First-principles data

With DFT-r2SCAN, we obtain for tetragonal Pd₂Cu₉Zn₅Sb₂ [P4mm, No. 99] a mass per unit volume of 8.91 g/cm³, a decomposition energy ΔEd (compound minus competing phases) of 40 meV/atom, a cohesive energy of 3.23 eV per atom and an electronic DOS g(EF) of 0.31 per eV per atom.